Calculations on Ca3TiCAs2 [P-6m2] with DFT (PBE) yield a formation energy from the elements of -0.41 eV atom⁻¹.

With TPSS, we obtain for MoBiBr [P$\bar{6}$m2, no. 187] (remark: doubtful: it includes the strain energy of another functional's geometry) a formation energy from the elements of 0.23 eV atom⁻¹.

With DFT (PBEsol), we obtain for KScTi$_{2}$O$_{6}$ [I$\bar{4}$2m, no. 121] a formation energy from the elements of -2.98 eV atom⁻¹.

With MS2, we obtain for NaScNb$_{2}$O$_{6}$ [P4/mmm, no. 123] (remark: doubtful: it includes the strain energy of another functional's geometry) a formation energy from the elements of -2.43 eV atom⁻¹.